DFT results

We ran DFT-PBE on the (100) surface of HfO2 [Pca21] (5.3 Å film) and found that its ionization energy is 7.2 eV.

When GaIn3O6 [R3, no. 146] is calculated with DFT-PBEsol, the E_form is -1.7 eV/atom.

We ran SevenNet-0 (machine-learned potential) on Co3GeNiSi [Pm, no. 6] and found that its Voigt–Reuss–Hill shear modulus is 52.42 GPa and its Hill-averaged Young's modulus is 142.9 GPa.

We ran revPBE on alpha-MnS(001) [Fm-3m, no. 225] (20.4 Å thick) (remark: not the ground state) and found that its vacuum work function is 3.9 eV.

We ran DFT-PBEsol on CsO2Rb(100) [Imm2, no. 44] (8.4 Å thick) and found that its average distance from each atom to its closest neighbor is 2.121 angstrom, its distance between the top and bottom atomic planes of the slab is 6.558 angstrom and its shortest interatomic distance is 1.498 angstrom.

We ran DFT-PBEsol on lead on the aluminum site (Pb_Al) in AlV3 [Pm-3n, no. 223] (site fraction 1/8) and found that its a-axis lattice constant is 4.782 angstrom, its ⟨dNN⟩ (dopant site, 12-fold coordination) is 2.786 angstrom and its per-atom volume change ΔV/V0 is 1.804 %.

We ran DFT-PBE on BrMoS(001) [F-43m, no. 216] (5.0 Å thick) and found that its theoretical bandgap is 0.2 eV.

We ran MACE-MPA-0 (machine-learned potential) on the (100) surface of GaAlO3 [Pmn21] (7.7 Å film) (remark: doubtful: the cells may differ in a second way, such as a distortion that only some of them made, so their differences needn't come from the stated change) and found that its surface formation energy is 1.1 J m⁻².

We ran DFT (LDA) on a 2D sheet of Te2W [Pmn21, no. 31] (thickness 1 layer) (remark: doubtful: it includes the strain energy of another functional's geometry) and found that its E_form is -0.1 eV/atom.

When Ge2SiC [P3m1] is calculated with SevenNet-l3i5 (machine-learned potential) (remark: doubtful: it relaxed to a cell whose proportions differ from the given one's by over 8%), the E_form is 0.5 eV/atom.

We ran DFT-PBEsol on Si3Sn [R3m, no. 160] and found that its cell volume per atom is 23 Å3/atom.

We ran DFT (LDA) on a 2D sheet of MoS3Se3W2 [Cm, no. 8] (thickness 1 layer) (remark: doubtful) and found that its CBM depth below vacuum is 4.1 eV.

When the (010) surface plane of demicheleite-(I) (BiIS) [Pnma, no. 62] (6.2 Å thick) is calculated with DFT-r2SCAN, the ionization energy is 5.8 eV. As measured, BiIS (Pnma) has an ionisation energy of 6.1 eV (approximate, BiOI contamination on sample surface).

When hexagonal Na3Sb(0001) [P63/mmc, no. 194] (14.2 Å thick) is calculated with DFT-PBEsol, the CBM depth below vacuum is 2.3 eV. In the lab, Na3Sb (P63/mmc) shows an electron affinity of 2.1 eV.

We ran EAM (force field) on the (110) surface of PtPd [I41/amd] (7.0 Å film) and found that its surface formation energy is 2.2 J m⁻².

We ran PET-MAD-S 1.6 (machine-learned potential) on CdMgTe2(11-20) [P3m1, no. 156] (6.9 Å thick) and found that its surface formation energy is 0.3 J m⁻².